{"formula": "Sc4FeCu3", "sg": "Pmmm, orthorhombic", "xc": "N12", "density of states N(E) averaged over approximately EF ± 0.4 eV [states/eV per atom]": 0.812}
{"formula": "Ag2SbTe2Se", "sg": "Cm, monoclinic", "xc": "GGA-PBEsol", "lattice constant a [Å]": 7.209, "cell length b [Å]": 12.25, "lattice constant c [Å]": 7.815}
{"formula": "Pt7Pd2", "sg": "P-31m, trigonal", "case": "(0001) surface, 20.3 Å thick layer", "xc": "r²SCAN+rVV10", "density of states N(E) averaged over approximately EF ± 0.2 eV [states/eV per atom]": 1.848}
{"formula": "PdCrO4", "sg": "Cmmm", "case": "(010) surface, 9.5 Å film", "xc": "TM", "density of states N(E) averaged over approximately EF ± 0.2 eV [states/eV per atom]": 0.519, "spin polarization around the Fermi energy [%]": 74.29, "largest local magnetic moment (spin contribution) [μ_B]": 1.646}
{"formula": "BaY3Ru", "sg": "P63/mmc, hexagonal", "case": "(10-10) surface, 6.7 Å thick layer", "xc": "HSE", "density of states N(E) averaged over approximately EF ± 0.2 eV [states/eV per atom]": 1.097}
{"formula": "K2TeI4", "sg": "I4/mmm, tetragonal", "xc": "PBEsol+D3", "arithmetic mean of the Voigt and Reuss shear moduli [GPa]": 5.81, "VRH Young's modulus [GPa]": 14.92, "elastic stiffness constant C11 [GPa]": 33.50, "elastic stiffness constant C12 [GPa]": 7.76, "elastic stiffness constant C13 [GPa]": 2.59, "elastic stiffness constant C33 [GPa]": 17.54}
{"formula": "TiMo2Al2", "sg": "P4/mbm, tetragonal", "case": "(100) surface, 13.5 Å thick layer", "xc": "r²SCAN+SOC", "γ_surf [J/m^2]": 2.82}
{"formula": "PbSnSSe", "sg": "R-3m, rhombohedral", "xc": "HSE", "remark": "doubtful: it includes the strain energy of another functional's geometry", "heat of formation [eV/atom]": -0.47}
{"formula": "Ga7P3As2Sb2", "sg": "P1, triclinic", "xc": "LDA", "theoretical widest gap in the density of states around EF [eV]": 0.303, "theoretical energy gap between occupied and unoccupied states [eV]": 0.303}
{"formula": "CrAlF6", "sg": "R-3, rhombohedral", "xc": "SevenNet-0 (machine-learned potential)", "volume per atom [Å³ per atom]": 12.3}
{"formula": "BaTiV2O8", "sg": "P-3m1, trigonal", "xc": "HSE", "lattice constant a [Å]": 5.493, "lattice constant c [Å]": 7.138, "D_calc [g/cm3]": 3.696, "mean nearest-neighbour distance [Å]": 1.798, "smallest interatomic separation [Å]": 1.627}
{"formula": "BaSrPdAg", "sg": "F-43m", "case": "Ni substituting for Ag, 1 in 8", "xc": "GGA-PBEsol", "ΔE_sub [eV]": 0.87}
{"formula": "NbWV2S5Te3", "sg": "Pm", "xc": "r²SCAN+D3(BJ)", "average nearest-neighbor distance around W (CN = 3) [Å]": 2.394, "average nearest-neighbor distance around Nb (CN = 3) [Å]": 2.434}
{"formula": "Ti6P2O", "sg": "C2/m, monoclinic", "xc": "WC", "density of states N(E) averaged over approximately EF ± 0.4 eV [states/eV per atom]": 0.664}
{"formula": "ThAu2Si2", "sg": "I4/mmm, tetragonal", "xc": "PET-OMat-S (machine-learned potential)", "volume per atom [Å³ per atom]": 19.3}
{"formula": "Ba5LaO6", "sg": "C2/m, monoclinic", "case": "neutral oxygen vacancy (site 1 of 2), pure-element reservoirs, 36-atom supercell", "xc": "r²SCAN", "formation enthalpy [eV]": 6.69}
{"formula": "ScHfRhCo", "sg": "F-43m", "xc": "MACE-MPA-0 (machine-learned potential)", "lowest optical-branch frequency at the BZ center (negative for an imaginary mode) [cm⁻¹]": 126.9}
{"formula": "CaPb2O2Cl2", "case": "neutral oxygen vacancy in a sheet, simulation box of 35 atoms", "xc": "LDA", "electron affinity χ [eV]": 3.73}
{"formula": "lanthanum lutetium oxide", "sg": "P3m1, trigonal", "case": "(11-20) surface, 3.7 Å thick layer", "experimental value": "bulk LaLuO3 (perovskite, Pnma): optical gap = 5.6 eV", "xc": "HSE06@PBE", "theoretical direct gap Eg,dir [eV]": 4.573}
{"formula": "AcZn2PN4", "sg": "I-42m, tetragonal", "case": "neutral zinc vacancy, simulation box of 32 atoms", "xc": "r²SCAN", "remark": "doubtful: the moment doesn't fit the electron count, so bands are partly filled on this k-mesh", "theoretical widest gap in the density of states around EF [eV]": 2.166, "theoretical energy gap between occupied and unoccupied states [eV]": 0.000}
{"formula": "NbW2Mo", "sg": "F-43m, cubic", "case": "(110) surface, 9.0 Å thick layer", "xc": "GGA-PBEsol", "remark": "doubtful", "density of states N(E) averaged over approximately EF ± 0.2 eV [states/eV per atom]": 0.681}
{"formula": "LiAlPb2O6", "sg": "R3", "case": "Hg substituting for Li, 1 in 4", "xc": "PET-MAD-S 1.6 (machine-learned potential)", "ΔE_sub [eV]": 3.58}
{"formula": "RuS", "case": "sheet", "xc": "WC", "density of states N(E) averaged over approximately EF ± 0.4 eV [states/eV per atom]": 0.315}
{"formula": "Si3CGe2", "sg": "Cm, monoclinic", "case": "neutral silicon vacancy (site 1 of 3), simulation box of 36 atoms", "xc": "GGA-PBEsol", "density of states N(E) averaged over approximately EF ± 0.4 eV [states/eV per atom]": 0.189}
{"formula": "Co8Pt3", "sg": "C2/m, monoclinic", "case": "(100) surface, 11.7 Å thick layer", "xc": "PET-OMat-S (machine-learned potential)", "γ_surf [J/m^2]": 2.44}
{"formula": "LaIr6Sn4", "sg": "P-6m2, hexagonal", "case": "neutral interstitial argon, simulation box of 33 atoms", "xc": "r²SCAN", "largest host-atom relaxation distance [Å]": 1.760}
{"formula": "Ga3Al3P4As2", "sg": "P-4m2, tetragonal", "case": "mercury atom occupying a gallium lattice site (next to 4 As), 1 out of 12", "xc": "WC", "remark": "doubtful", "net μ_spin per cell [μ_B]": 0.004, "largest local magnetic moment (spin contribution) [μ_B]": 0.000}
{"formula": "V7Si", "sg": "I4/mmm, tetragonal", "case": "(100) surface, 10.5 Å thick layer", "xc": "GGA-PBEsol", "WF [eV]": 4.67}
{"formula": "NaAlP2Se6", "case": "neutral aluminum-on-sodium antisite in a sheet, simulation box of 40 atoms", "xc": "HSE", "theoretical widest gap in the density of states around EF [eV]": 2.173}
{"formula": "Ru2PtNiAl4", "sg": "P4mm, tetragonal", "case": "(110) surface, 8.5 Å thick layer", "xc": "HSE", "remark": "doubtful: it includes the strain energy of another functional's geometry", "γ_surf [J/m^2]": 1.97}
{"formula": "Ba2N2F", "sg": "C2/c, monoclinic", "xc": "GGA-PBEsol", "bulk elastic modulus [GPa]": 44}
{"formula": "TiRu4Ge3", "sg": "I4/mmm", "case": "Sc substituting for Ti, 1 in 4", "xc": "GGA-PBEsol", "density of states N(E) averaged over approximately EF ± 0.4 eV [states/eV per atom]": 0.208}